Task: estimate the r2SCAN with HSE06's shift result for La–Hf–Zr–O–N glass (15.7 at.% La, 13.3 at.% Hf, 11.3 at.% Zr, 34.1 at.% O and 25.7 at.% N) (remark: a learned potential made the glass).
Answer: calculated Tauc gap energy ET 3.06 eV and n at 633 nm 2.406

Task: estimate the r2SCAN with HSE06's shift result for amorphous Zr61Ta26La13 oxide (remark: a learned potential made the glass).
Answer: calculated Tauc gap energy ET 5.00 eV and n at 633 nm 2.157

Task: estimate the DFT (r2SCAN) result for Al–In–Zn–Sn–O glass (13.1 at.% Al, 11 at.% In, 10.6 at.% Zn, 6.1 at.% Sn and 59.1 at.% O) (remark: a learned potential made the glass).
Answer: zero-frequency dielectric constant 13.2

Q: What does DFT (r2SCAN) give for amorphous Ta63Ti31Al6 oxide (remark: a learned potential made the glass)?
A: The zero-frequency dielectric constant is 20.3.

Task: estimate the DFT (r2SCAN) result for amorphous Zn40B39Si21 oxide (remark: a learned potential made the glass).
Answer: zero-frequency dielectric constant 6.46

Q: What does DFT (r2SCAN) give for FeNiB glass (atomic ratio Fe:Ni:B = 65:14:21) (remark: a learned potential made the glass)?
A: The density (d) is 7.487 g/cc, the average CN is 12.1, the average bond distance is 2.451 Å and the ΔEf is 0.0118 eV/atom.

Task: estimate the r2SCAN with HSE06's shift result for amorphous Ga7Te85Se8 (remark: a learned potential made the glass).
Answer: n at 1550 nm 4.626

Q: What does r2SCAN+rVV10 give for Sn–Zn–Zr–In–O glass (19.1 at.% Sn, 10.9 at.% Zn, 4.1 at.% Zr, 3.4 at.% In and 62.5 at.% O) (remark: a learned potential made the glass)?
A: The density (d) is 6.239 g/cc, the elastic modulus (E) is 117 GPa, the average cation coordination is 5.46, the average bond distance is 2.067 Å and the ΔEf is -1.94 eV/atom.

Task: estimate the r2SCAN with HSE06's shift result for amorphous Ge53Ti22Zr19Nb6 oxide (remark: a learned potential made the glass).
Answer: calculated Tauc gap energy ET 4.58 eV and n at 633 nm 1.942

Q: What does DFT (r2SCAN) give for Sn₂₆.₆In₃.₉Ga₂.₈Zn₁.₈O₆₅ glass (remark: a learned potential made the glass)?
A: The zero-frequency dielectric constant is 14.6.

Q: What does r2SCAN+rVV10 give for Hf₂₈.₁Ba₇.₉O₆₄ glass (remark: a learned potential made the glass)?
A: The density (d) is 8.195 g/cc, the elastic modulus (E) is 98.5 GPa, the average cation coordination is 6.43, the average bond distance is 2.282 Å and the ΔEf is -3.65 eV/atom.

Q: What does r2SCAN with HSE06's shift give for Sb₃Se₂ glass (remark: a learned potential made the glass; this method failed a lab check: Tauc gap, between like materials)?
A: The calculated Tauc gap energy ET is 0.397 eV.

Q: What does r2SCAN+rVV10 give for Si–B–Y–O glass (22.1 at.% Si, 11 at.% B, 2.5 at.% Y and 64.4 at.% O) (remark: a learned potential made the glass)?
A: The density (d) is 2.331 g/cc, the elastic modulus (E) is 53.1 GPa, the average cation coordination is 3.85, the average bond distance is 1.631 Å and the ΔEf is -2.90 eV/atom.

Q: What does r2SCAN with HSE06's shift give for SbTe glass (atomic ratio Sb:Te = 34:66) (remark: a learned potential made the glass)?
A: The n at 1550 nm is 5.116.

Task: estimate the r2SCAN with HSE06's shift result for amorphous As25Sb14Se61 (remark: a learned potential made the glass).
Answer: n at 1550 nm 2.916

Task: estimate the r2SCAN with HSE06's shift result for Ga₁₉.₁In₁₀.₃Sn₈.₈O₆₁.₈ glass (remark: a learned potential made the glass).
Answer: n at 633 nm 2.013

Task: estimate the DFT (r2SCAN) result for Hf–Zr–Ba–O glass (18.7 at.% Hf, 12.1 at.% Zr, 3.8 at.% Ba and 65.4 at.% O) (remark: a learned potential made the glass).
Answer: zero-frequency dielectric constant 18.5

Q: What does r2SCAN with HSE06's shift give for GeSbTeSe glass (atomic ratio Ge:Sb:Te:Se = 15:45:27:13) (remark: a learned potential made the glass; this method failed a lab check: Tauc gap, between like materials)?
A: The calculated Tauc gap energy ET is 0.454 eV.

Task: estimate the DFT (r2SCAN) result for In₃₁.₆Zn₁₀.₅O₅₇.₉ glass (remark: a learned potential made the glass).
Answer: zero-frequency dielectric constant 15.7

Q: What does DFT (r2SCAN) give for Hf₂₀.₃Si₁₃O₆₆.₇ glass (remark: a learned potential made the glass)?
A: The zero-frequency dielectric constant is 12.3.

Task: estimate the r2SCAN with HSE06's shift result for GePSe glass (atomic ratio Ge:P:Se = 23:9:68) (remark: a learned potential made the glass; this method failed a lab check: Tauc gap, between like materials).
Answer: calculated Tauc gap energy ET 1.72 eV

Task: estimate the a learned potential result for Mg–Al–Si–O glass (21.2 at.% Mg, 11.9 at.% Al, 9.3 at.% Si and 57.6 at.% O).
Answer: mass per unit volume 2.787 g/cc, total atomic number density 83.13 atoms/nm³ and mean coordination of the cations 4.464

Q: What does r2SCAN+rVV10 give for La–Zr–Hf–O glass (23 at.% La, 9.7 at.% Zr, 4.5 at.% Hf and 62.8 at.% O) (remark: a learned potential made the glass)?
A: The density (d) is 6.446 g/cc, the elastic modulus (E) is 99.1 GPa, the average cation coordination is 6.59, the average bond distance is 2.355 Å and the ΔEf is -3.72 eV/atom.

Task: estimate the DFT (r2SCAN) result for CoHfB glass (atomic ratio Co:Hf:B = 55:16:29) (remark: a learned potential made the glass).
Answer: density (d) 9.991 g/cc, average CN 11.6, average bond distance 2.460 Å and ΔEf -0.203 eV/atom

Task: estimate the r2SCAN+D3 result for GeSiAsTeSe glass (atomic ratio Ge:Si:As:Te:Se = 18:11:27:36.1:7.9) (remark: a learned potential made the glass).
Answer: formation energy E_f 0.0324 eV/atom

Task: estimate the r2SCAN+rVV10 result for amorphous Ge31Sb19Te28Se22 (remark: a learned potential made the glass).
Answer: density (d) 5.358 g/cc, elastic modulus (E) 25.9 GPa, average CN 2.85, average bond distance 2.662 Å and ΔEf -0.0291 eV/atom

Task: estimate the DFT (r2SCAN) result for amorphous Zr59Ta27Hf14 oxide (remark: a learned potential made the glass).
Answer: zero-frequency dielectric constant 22.5

Task: estimate the DFT (r2SCAN) result for Al–Si–La–O–N glass (22.8 at.% Al, 14.9 at.% Si, 3.7 at.% La, 36.3 at.% O and 22.2 at.% N) (remark: a learned potential made the glass).
Answer: formation energy E_f -2.353 eV/atom

Q: What does r2SCAN+rVV10 give for amorphous Ge59Ba41 oxide (remark: a learned potential made the glass)?
A: The density (d) is 4.800 g/cc, the elastic modulus (E) is 47.8 GPa, the average cation coordination is 5.53, the average bond distance is 2.340 Å and the ΔEf is -2.33 eV/atom.

Task: estimate the r2SCAN+rVV10 result for amorphous Zn58Ga26Sn16 oxide (remark: a learned potential made the glass).
Answer: density (d) 5.675 g/cc, elastic modulus (E) 102 GPa, average cation coordination 4.59, average bond distance 1.980 Å and ΔEf -1.72 eV/atom

Q: What does r2SCAN+rVV10 give for Ge₁₇.₃Ti₁₀Hf₆O₆₆.₇ glass (remark: a learned potential made the glass)?
A: The density (d) is 4.808 g/cc, the elastic modulus (E) is 80.1 GPa, the average cation coordination is 4.85, the average bond distance is 1.888 Å and the ΔEf is -2.55 eV/atom.

Task: estimate the DFT (r2SCAN) result for Al–B–Zr–O glass (27.7 at.% Al, 9.9 at.% B, 2 at.% Zr and 60.4 at.% O) (remark: a learned potential made the glass).
Answer: zero-frequency dielectric constant 7.85